Calculated properties

With ωB97M-V/SMD//B3LYP-D4, we obtain for the aqueous cleavage of the Si-Si bond of SiF3-SiH2F (a cluster model of silicon) by HF2⁻ (3 further explicit waters, etchant at 1 mol/L, associative path) (remark: this method missed its lab check) an E_elec(RC) rel. to isolated reactants of -34.3 kJ mol⁻¹, an electronic energy of the first transition state (Si–O bond formation with hydrogen transfer) with respect to the isolated reactants of -28.7 kJ mol⁻¹, an electronic energy of INT1 (adduct) relative to the isolated reactants of -71.5 kJ mol⁻¹, an electronic energy of the second transition state relative to the separated reactants (Si-F forms, Si-O breaks and 3 H transfers) of -38.6 kJ/mol, an INT2 (adduct) electronic energy relative to infinitely separated reactants of -98.7 kJ mol⁻¹ and an electronic energy of the third transition state relative to the separated reactants, Si-F forms and H transfer of -82.6 kJ mol⁻¹.
Calculations on an N atom (bonded to 2 C and Sn; one of 2 alike) of intact adsorbed Sn(NMe2)4 on hydroxylated (-111) surface of monoclinic ZrO2 with 4.5 bridging OH groups per nm² (θ = 0.75 nm⁻²) with PBEsol ΔSCF on r2SCAN+rVV10 geometries (remark: not checked against measurements; a bond of the surface opens) yield a N 1s core-level shift relative to N bonded to 2 C and Sn in gas-phase Sn(NMe2)4 of -1.27 eV.
Calculations on InAs (F-43m) (uniaxial tension along [111] superimposed on a constant hydrostatic pressure of 4 GPa, other stress components relaxed, stress and strain relative to the hydrostatic state) with HSE06 on r2SCAN geometries (remark: not checked against measurements) yield an estimated ideal tensile strength σ_ideal at the r2SCAN peak-stress strain of 15.3 GPa.
With r2SCAN molecular dynamics, we obtain for the recoil ejection of H from the surface of aminated monoclinic HfO2(001), with 3.8 bridging NH2 and 3.8 bridging OH per nm² (kick along the outward normal to the H atom, which has 1 H-N bond to the surface and is outermost, 1.06 nm² cell at 0 K, one trajectory after a recoil of 5.673 eV) a pull-back force on H at 1.75 fs of 5.07 eV/Å, a pull-back force on H at 4.16 fs of 2.87 eV/Å, a pull-back force on H at 7.81 fs of 1.02 eV/Å, a pull-back force on H at 13.73 fs of 0.24 eV/Å, a pull-back force on H at 20.73 fs of 0.03 eV/Å and a pull-back force on H at 28.01 fs of 0.01 eV/Å.
Calculations on an O vacancy with extra NH, near the a-SiO2/a-InGaZnO4 interface (distance from interface 1 into the amorphous SiO2: 0.3 Å) with r²SCAN (remark: one site in one model; the passivant doesn't stay bonded at the defect; this method missed its lab check) yield a d(O-H), q = +2 of 0.993 Å, a harmonic O–H stretching wavenumber in charge state +2 of 3181 cm^-1, an anharmonic oxygen-hydrogen stretching wavenumber, charge +2 of 2828 cm^-1, a harmonic O–²H stretching frequency, charge state +2 of 2316 cm^-1 and an anharmonic stretch wavenumber of the O-D bond, charge +2 of 2132 cm^-1.
Calculations on an ordered alloy with As on 1 of 8 P sites in InP (F-43m) (neutral In8P7As cell of symmetry F-43m, in tension along [111], other stresses relaxed) with r²SCAN yield a transverse strain along [1-10] at 1% tensile strain of -0.2 %, a transverse strain along [1-10] at 2.5% tensile strain of -0.5 %, a transverse strain along [1-10] at 5% tensile strain of -1.0 %, a transverse strain along [1-10] at 7.5% tensile strain of -1.4 %, a transverse strain along [1-10] at 10% tensile strain of -1.7 % and a transverse strain along [1-10] at 12.5% tensile strain of -1.9 %.
Calculations on the recoil ejection of O from the surface of uncovered rutile SnO2(110) surface (O recoil at polar 50° from the outward normal, random open azimuth, O outermost with 2 bonds to surface Sn atoms, 1.29 nm² slab cell, 0 K) with r²SCAN (remark: not checked against measurements; not converged with the k-mesh) yield an unrelaxed binding energy of O (cost of removal as a neutral atom, all atoms fixed) of 5.53 eV.
With r²SCAN, we obtain for a Zn atom (with a share of the trapped electrons; neighbours O at 1.92 and 1.94 Å; nearest metal In at 2.69 Å; 1.75 Å from the defect) at an O vacancy (charge 0; the missing O was bonded to 1 In and 3 Zn; nearest metals Zn at 1.7 Å, In at 2.4 Å, Zn at 2.4 Å, Zn at 2.7 Å and Zn at 3.0 Å) in amorphous In-Zn oxide (In:Zn = 1:2) (remark: such values missed their lab check; a learned potential made the glass) a C_Q (e²qQ/h) of ⁶⁷Zn of 43.8 MHz and an asymmetry parameter η of the electric field gradient tensor of 0.10.
With r²SCAN, we obtain for the N-Y pair (N_O–Y_Zr) in ordered Hf0.5Zr0.5O2 (Pc) (polar orthorhombic, layer-by-layer Hf/Zr ordering on (001), defect charge +2, O site (nearest neighbors: 2 Hf at 2.04–2.13 Å, 1 Zr at 2.17 Å)) (remark: such values missed their lab check) an initial-state O 1s BE shift vs. pristine bulk (one atom at 2.9 Å from the defect center, lower-valued of 2 distinct environments there) of -0.19 eV, an initial-state O 1s core-level shift (CLS, binding-energy scale) from pristine bulk for one atom in the shell 2.9 Å from the defect center, higher in value of the shell's 2 site classes of 0.40 eV, an initial-state ΔBE(O 1s) vs. defect-free crystal (single atom at r = 3.2 Å from defect center) of 0.51 eV, an initial-state ΔBE(O 1s) vs. defect-free crystal (single atom at r = 3.3 Å from defect center) of 0.29 eV, an initial-state ΔBE(O 1s) vs. defect-free crystal (single atom at r = 3.6 Å from defect center) of -0.07 eV and an initial-state O 1s BE shift vs. pristine bulk (one atom at 3.8 Å from the defect center, lower-valued of 2 distinct environments there) of 0.26 eV.
Calculations on the Si-Si bond-breaking attack of HF2⁻(aq) on the SiF3-SiH(SiH3)2 cluster model of silicon (explicit solvation by 3 further H2O, 1 mol dm⁻³ etchant, by an associative mechanism) with PBE0-D3(BJ)/SMD//B3LYP-D4 (remark: this method missed its lab check) yield a free energy of activation ΔG_act (25 °C, max. rise from reactants or any prior minimum) of 50.0 kJ mol⁻¹ and a log10 k (Eyring, per bond, k in s⁻¹, 25 °C, 1 M etchant) of 4.0.
Calculations on Co(tmeda)Cl adsorbed on Co(0001) (tmeda: tetramethylethylenediamine) with optB88-vdW//rev-vdW-DF2 (remark: the same calculation in rev-vdW-DF2 missed its lab check; a pose with a barely broken bond is lower; some starts fell apart, so it may be short-lived) yield an E_form (ref. Co(s), CH4(g), NH3(g), HCl(g), H2(g)) of 3.20 eV.
With r²SCAN, we obtain for Zn2SnO4 (P4122) with Zr on 12.5% of the Zn sites (3.1×10²¹ cm⁻³) (periodic array of neutral dopants, site beside 4 O, at the undoped r2SCAN lattice, site symmetry 1, no spin-orbit coupling) (remark: not checked against measurements; the host is distorted throughout the cell; another form is close in energy, and other methods may prefer it; the conduction band edge is ill-defined) a doping-induced shift of the lowest level of the split conduction band edge of -1.018 eV, a spectral weight of the lowest level of the split conduction band edge of 43 %, a change in energy on doping of the second-lowest level arising from the conduction band edge splitting of 1.127 eV and a spectral weight of the first excited sublevel of the split conduction band minimum (CBM) of 35 %.
With RPBE//r2SCAN+rVV10, we obtain for the reaction SiF4(g) → SiF3* + F* (dissociative adsorption) at two bonded surface atoms (bare Ge and bare Ge) on otherwise H-saturated Ge(110) (1.36 nm² surface cell) (remark: not checked against measurements) a binding energy before reaction (negative if bound) of 0.19 eV and a reaction energy from separated reactants to product of 0.17 eV.
Calculations on the aqueous cleavage of the Si-Si bond of Si(OSiH3)(SiH3)(OH)-SiH3 (a cluster model of silicon with oxygen) by F⁻ (explicit solvation by 3 further H2O, 1 mol dm⁻³ etchant, by an associative mechanism) with ωB97M-V/C-PCM//B3LYP-D4 (remark: this method missed its lab check; no saddle was found, so a constrained structure stands in for it; in ωB97M-V/SMD it lies below a neighboring minimum, so is no barrier from that side) yield a G_rel of the 1st TS (forming Si–F bond, 25 °C, zero at separated reactants) of 19.3 kJ mol⁻¹.
Calculations on thermal atomic layer deposition of Ni on Ni(111) using Ni(iPr-dad)2 followed by HI and then H2 (doses: 10 Pa for 2 s then 100 Pa for 10 s then 100 Pa for 10 s, with 5 s purges, iPr-dad: 1,4-diisopropyl-1,4-diazabutadiene) with a mean-field microkinetic model on optB88-vdW//rev-vdW-DF2 (worse than guessing on published processes) (remark: this model missed its lab check; the model has no sink for the precursor's carbon, so any that stays limits growth; self-limited growth, with solid C favoured) yield a net Ni GPC at 200 °C of 0.15 atoms/nm².
With GGA-PBEsol, we obtain for the band of the torsion of OH bonded to Si (2 modes per cell) at the reacting site before the step O-H* + MoO2Cl2 → O-MoO2Cl* + HCl on Si(111), with one OH on each top Si atom (1.2 nm² cell) (remark: an idealized termination; less sure, as it couples to atoms that were held) a harmonic vibrational frequency (intensity-weighted average) of 323 cm^-1.
With LAK on r2SCAN geometries, we obtain for a Ga atom (bonded to 4 O; 2.84 Å from the defect) at interstitial H (charge -1; as H on metal; nearest metals Ga at 1.5 Å, Ga at 1.9 Å, Ga at 2.8 Å, In at 3.0 Å and Ga at 3.1 Å) in amorphous In-Ga oxide (In:Ga = 1:2) (remark: such values missed their lab check; a learned potential made the glass; usually not the lowest form at this charge) a ⁷¹Ga quadrupole coupling C_Q (eQV_zz/h) of 16.1 MHz.
Calculations on a top Ti atom (originally bonded to 5 O) carrying 2 CF3COO (the surface has 2 H on its O atoms) on pristine anatase TiO2(101) (1.55 nm² surface cell) with r2SCAN+rVV10 (remark: a state may be metastable) yield a Bader charge on Ti of 2.35 e, a sum of the Bader charges of the ligands of -1.41 e, an outward movement of the Ti atom of 0.47 Å, a d_min(Ti–surface) of 1.78 Å and a CN of Ti to the surface (remaining bonds, excluding ligands) of 5.
Calculations on Si-site Co in zinc-blende Si0.5Ge0.5 (an ordered alloy, charge -2, spin 3/2, about Td symmetry, nucleus: Co with 4 Ge at 2.36 Å, part of the defect and with the most spin) with r2SCAN on HSE06 geometries yield a spin density integrated over the atom's Voronoi cell of 2.182 electrons.
Calculations on the band of the symmetric Mo-O stretch of O bonded to Mo (one mode per cell) at the reacting site after the step O-H* + MoO2Cl2 → O-MoO2Cl* + HCl on OH-terminated 4H-SiC(0001) (one OH per surface Si atom) (cell area 1.0 nm²) with rev-vdW-DF2 (remark: not checked against measurements; an idealized termination; the product may have lower forms) yield an IR band intensity per simulation cell (electric field along the surface normal) of 27 km/mol.
With HISS, we obtain for Ge dangling bond back-bonded to two Ge and one O near the HfO2/Ge(001) interface (0.4 Å into the Ge from interface 2, the lower (001) face of Ge against HfO2, total charge 0, reaction: Ge-H + H′2 → Ge-H′ + HH′) (remark: one path at one site in one model; an end point may not be fully relaxed; the climb out of an intermediate well exceeds this barrier; more than one step, with one saddle converged; not checked against measurements) a reverse reaction barrier of 0.68 eV.
Calculations on randomly placed Pd atoms on Ni sites in NiSi (Pnma) (Ni-site fraction 24%, overall site fraction 12.0/100) with GGA-PBEsol yield a N(EF) of 0.28 states/(eV atom).
Calculations on adsorbed CH2OH on Ru(10-15) bearing 2.2 preadsorbed trimethylenemethane (tmm) units per nm² (1.35 nm² cell, tmm: trimethylenemethane) with rev-vdW-DF2 (remark: this method missed its lab check on clean surfaces; the layer rearranges into a lower form than its reference; the search may have missed a lower arrangement of the layer) yield a formation energy E_f with respect to gaseous CH4, H2O and H2 of 0.76 eV and a change in E_ads with respect to the pristine surface (positive = less strongly bound) of 0.41 eV.
With r2SCAN+rVV10, we obtain for the reaction Hf(CH3)2* + F* + CH4(g) → Hf(CH3)3* + HF(g) at a top Hf atom (originally bonded to 6 F) on HfF4(-111) (1.78 nm² surface cell) (remark: not checked against measurements) a ligand-uptake reaction energy of 3.08 eV.
With optB86b-vdW, we obtain for a bilayer of GaSe-type GaInSe2 (Se-Ga-In-Se from the bottom) on GaSe-type GaInSe2 (Se-In-Ga-Se from the bottom) in AbbA AbbA stacking (atomic planes listed from the bottom, A/B/C for anions and a/b/c for cations) (remark: not checked against measurements; sensitive to the choice of valence shells) a stacking energy relative to AbbA BccB of 84.45 meV per unit cell and a perpendicular distance between facing atomic planes of neighbouring layers of 3.850 Å.
Calculations on the nearest metal to an H on metal at an O vacancy holding one H (charge +1) in amorphous gallium-zinc oxide (1:5 Ga:Zn) with r2SCAN ΔSCF (remark: not checked against measurements; a learned potential made the glass; some sites include a lasting rearrangement of the glass) yield a 1-sigma scatter of the Ga 2p core-electron binding energy shift (ΔCEBE) across 10 sites where the atom concerned is gallium of 0.33 eV and a 1-sigma scatter of the Zn 2p core-electron binding energy shift (ΔCEBE) across 12 sites where the atom concerned is zinc of 0.26 eV.
With HSE06 on r2SCAN geometries, we obtain for an O atom (bonded to 3 In and 1 Zn; 3.22 Å from the defect) at an O vacancy (charge +2; the missing O was bonded to 3 In; nearest metals In at 2.1 Å, In at 2.1 Å, In at 2.7 Å, Zn at 3.0 Å and In at 3.8 Å) in amorphous indium-zinc oxide (5:1 In:Zn) (remark: such values missed their lab check; a learned potential made the glass) a ¹⁷O quadrupolar coupling constant C_Q of 1.64 MHz.
Calculations on the F-43m InAs host with lead incorporated at 1.56% of the indium lattice positions (2.8×10²⁰ cm⁻³) (neutral dopants in a periodic supercell, lattice constants fixed at the undoped r2SCAN+rVV10 values, without SOC) with TASK on r2SCAN geometries (remark: not checked against measurements; dopant states pin the Fermi level, so the carrier count is an estimate) yield a band velocity relative to the undoped band's (corrected for the array's band folding, conduction band, at the level that 0.5 electrons per dopant would reach) of 0.94, a spectral weight kept by the unfolded band (conduction band, at the level that 0.5 electrons per dopant would reach) of 80 %, a share of the band on Pb (conduction band, at the level that 0.5 electrons per dopant would reach) of 1.8 % and a share of the band on the replaced atom before doping (conduction band, at the level that 0.5 electrons per dopant would reach) of 0.7 %.
With ωB97M-V//ωB97X-D3(BJ), we obtain for the gas-phase dissociative ionization e⁻ + CoFCl(tmeda) → CoCl(tmeda) + F⁺ + 2 e⁻ (tmeda: tetramethylethylenediamine) (remark: not checked against measurements) a thermochemical threshold at 0 K of 22.58 eV.
Calculations on the reaction O-H* + Ta(NMe2)5 → O-Ta(NMe2)4* + HNMe2 (first ligand exchange) on hydroxylated wurtzite ZnO(10-10) with 3.0 terminal OH, 3.0 bridging OH and 3.0 H2O per nm² (1.34 nm² surface cell) with RPBE//r2SCAN+rVV10 (remark: r2SCAN+rVV10 missed its lab check on barriers; a barrierless path may exist; the path ends above the lowest product, and the step's own rise may be far lower) yield a max(Ej − Ei) over all states i and later states j of the reaction path, including the desorbed state of 1.61 eV.
Calculations on the C-Mg pair (C_Al–Mg_Al) in α-Al2O3 (charge +3, spin 3/2, about C1 symmetry, nucleus: O with 4 Al at 1.88 to 2.07 Å, 4.46 Å from the atom with the most spin) with HSE (remark: the ground state is unsure) yield a ¹⁷O A-tensor eigenvalue of smallest magnitude of 2.54 MHz, a ¹⁷O A-tensor eigenvalue of intermediate magnitude of 2.64 MHz, an oxygen-17 hyperfine interaction tensor eigenvalue farthest from zero of -36.4 MHz and an A_iso^core(¹⁷O) of 10.9 MHz.
With DD-RSH-CAM, we obtain for Mg-site Gd in ordered Mg0.125Zn0.875Se (F-43m) (atomically ordered alloy) (remark: this method missed its lab check) a most positive stable charge state of 1 e and a q_min (lowest stable charge state) of 0.00 e.